DFT results

Compound & Space group & Case & Method & Remark & Result \\
\hline
Co2Cu2Al3 & I4mm & neutral Co-on-Cu antisite (next to 5 Al, 5 Co and 4 Cu), 35-atom cell & DFT-PBEsol & - & average DOS within approximately ±0.4 eV of the Fermi level 0.578 states/eV per atom; spin polarization around the Fermi energy -12.74 %; net spin magnetic moment per cell 0.900 μ_B; maximum site-projected spin moment 1.048 μ_B \\
Hf$_5$Te$_4$ & #87 & hafnium-site indium ($\mathrm{In_{Hf}}$) (13-fold site), substituted fraction x = 1/15 & DFT-r2SCAN & - & average DOS within approximately ±0.4 eV of the Fermi level 0.519 states/eV per atom \\
Hf$_2$Pt$_9$Ga & #123 & neutral platinum-on-hafnium antisite defect ($\mathrm{Pt_{Hf}}$), 24-atom supercell & DFT-r2SCAN & - & average DOS within approximately ±0.4 eV of the Fermi level 0.698 states/eV per atom \\
La2AgGa2 & C2/m & neutral La-on-Ag antisite, 30-atom cell & DFT-PBEsol & - & average DOS within approximately ±0.4 eV of the Fermi level 0.836 states/eV per atom \\
PtTiNb2S8 & P3m1 & Zr substituting for Nb (site 2 of 2), 1 in 8 & rVV10 & - & average DOS within approximately ±0.4 eV of the Fermi level 0.396 states/eV per atom \\
ZrSn2TeSSe4 & Cm & - & rev-vdW-DF2 & - & average DOS within approximately ±0.4 eV of the Fermi level 0.233 states/eV per atom; energy of mixing ΔE$_{mix}$ (reference states: ZrSn$_2$S$_2$Se$_4$ and ZrSn$_2$Te$_2$Se$_4$, both in space group Cm) 14.24 meV atom⁻¹ \\
SrRh$_6$Sn$_3$As & #187 & - & DFT-PBEsol & - & average DOS within approximately ±0.4 eV of the Fermi level 0.452 states/eV per atom \\
HfSnSe$_2$Te$_2$ & #164 & hafnium-site bismuth ($\mathrm{Bi_{Hf}}$), substituted fraction x = 1/4 & r2SCAN+D3(BJ) & - & average DOS within approximately ±0.4 eV of the Fermi level 0.218 states/eV per atom \\
WFe$_4$Al & #216 & - & WC & - & average DOS within approximately ±0.4 eV of the Fermi level 0.937 states/eV per atom; spin polarization around the Fermi energy -9.70 %; maximum site-projected spin moment 1.761 μ_B \\
MgFe2 & Fd-3m & Cu substituting for Mg, 1 in 8 & HISS & - & average DOS within approximately ±0.4 eV of the Fermi level 0.376 states/eV per atom; spin polarization around the Fermi energy -36.59 %; net spin magnetic moment per cell 41.32 μ_B; maximum site-projected spin moment 2.903 μ_B \\
Ti$_2$TaNbC$_4$ & #47 & neutral niobium-on-tantalum antisite defect ($\mathrm{Nb_{Ta}}$), 32-atom supercell & DFT-PBEsol & - & average DOS within approximately ±0.4 eV of the Fermi level 0.285 states/eV per atom \\
Ni$_4$InSn$_6$ & #121 & - & SCAN+rVV10 & - & average DOS within approximately ±0.4 eV of the Fermi level 0.494 states/eV per atom \\
Pt$_2$Te$_3$ & #166 & platinum-site nickel ($\mathrm{Ni_{Pt}}$) (next to 6 Te), substituted fraction x = 1/16 & DFT-r2SCAN & - & average DOS within approximately ±0.4 eV of the Fermi level 0.341 states/eV per atom \\
Ca$_2$PtPd$_3$Si$_4$ & #21 & silicon-site bismuth ($\mathrm{Bi_{Si}}$) (site 3 of 3), substituted fraction x = 1/12 & DFT-r2SCAN & - & average DOS within approximately ±0.4 eV of the Fermi level 0.400 states/eV per atom \\
Nb$_4$Mn$_6$SiGe & #164 & - & DFT-HSE06 & - & average DOS within approximately ±0.4 eV of the Fermi level 0.528 states/eV per atom; spin polarization around the Fermi energy 14.69 %; maximum site-projected spin moment 3.907 μ_B \\
Bi5S8 & F-43m & - & DFT-PBEsol & - & average DOS within approximately ±0.4 eV of the Fermi level 0.370 states/eV per atom \\
HfRu$_2$Si$_2$ & #139 & silicon-site germanium ($\mathrm{Ge_{Si}}$), substituted fraction x = 1/10 & DFT-PBEsol & - & average DOS within approximately ±0.4 eV of the Fermi level 0.415 states/eV per atom \\
ZrMo$_3$S$_5$Te$_3$ & #156 & neutral tellurium-on-sulfur antisite defect ($\mathrm{Te_{S}}$) (site 2 of 5), 36-atom supercell & rVV10 & - & average DOS within approximately ±0.4 eV of the Fermi level 0.255 states/eV per atom; spin polarization around the Fermi energy 16.96 %; maximum site-projected spin moment 0.269 μ_B \\
Sc$_3$Te$_4$ & #55 & neutral native tellurium interstitial ($\mathrm{Te_{i}}$), 28-atom supercell & DFT-r2SCAN & - & average DOS within approximately ±0.4 eV of the Fermi level 0.257 states/eV per atom \\
ruthenium oxide & #205 & oxygen-site nitrogen ($\mathrm{N_{O}}$), substituted fraction x = 1/32 & DFT-r2SCAN & - & average DOS within approximately ±0.4 eV of the Fermi level 0.537 states/eV per atom \\
Ir$_2$Si & #62 & silicon-site iron ($\mathrm{Fe_{Si}}$), substituted fraction x = 1/8 & DFT-HSE06 & - & average DOS within approximately ±0.4 eV of the Fermi level 0.294 states/eV per atom; spin polarization around the Fermi energy 9.56 %; net spin magnetic moment per cell 5.172 μ_B; maximum site-projected spin moment 3.666 μ_B \\
MgCu$_6$O$_8$ & #225 & neutral copper vacancy ($\mathrm{V_{Cu}}$), 30-atom supercell & DFT-r2SCAN & - & average DOS within approximately ±0.4 eV of the Fermi level 0.409 states/eV per atom \\
ScTaRuIr & F-43m & - & DFT-PBEsol & - & average DOS within approximately ±0.4 eV of the Fermi level 0.819 states/eV per atom \\
Ti$_2$ZnN MAX phase & - & titanium-site lead ($\mathrm{Pb_{Ti}}$), substituted fraction x = 1/16 & DFT-r2SCAN & - & average DOS within approximately ±0.4 eV of the Fermi level 0.460 states/eV per atom \\
VFe$_4$Al$_3$ & #123 & - & SCAN+rVV10 & - & average DOS within approximately ±0.4 eV of the Fermi level 0.647 states/eV per atom; spin polarization around the Fermi energy -62.98 %; maximum site-projected spin moment 0.730 μ_B \\
Au$_8$AgIn$_2$ & #71 & - & DFT-PBEsol & - & average DOS within approximately ±0.4 eV of the Fermi level 0.323 states/eV per atom \\
CaNi$_2$RuO$_6$ & #146 & - & TM & doubtful & average DOS within approximately ±0.4 eV of the Fermi level 0.428 states/eV per atom; spin polarization around the Fermi energy 52.91 %; maximum site-projected spin moment 1.617 μ_B \\
CaMgCu$_2$P$_2$ & #164 & neutral native calcium interstitial ($\mathrm{Ca_{i}}$), 24-atom supercell & DFT-PBEsol & - & average DOS within approximately ±0.4 eV of the Fermi level 0.254 states/eV per atom \\
YRu$_2$Ga$_2$B & #123 & - & optB88-vdW & - & average DOS within approximately ±0.4 eV of the Fermi level 0.370 states/eV per atom \\
MnNi6Zn & P4/mmm & Al substituting for Zn, 1 in 4 & DFT-r2SCAN & - & average DOS within approximately ±0.4 eV of the Fermi level 0.680 states/eV per atom; spin polarization around the Fermi energy -40.28 %; net spin magnetic moment per cell 26.29 μ_B; maximum site-projected spin moment 3.561 μ_B \\
Pt2SSe3 & P3m1 & Br substituting for Se (site 1 of 3), 8.33% Br & SCAN & - & average DOS within approximately ±0.4 eV of the Fermi level 0.284 states/eV per atom \\
tantalum mononitride & #189 & tantalum-site calcium ($\mathrm{Ca_{Ta}}$) (3-fold site), substituted fraction x = 1/18 & r2SCAN+SOC & - & average DOS within approximately ±0.4 eV of the Fermi level 0.160 states/eV per atom \\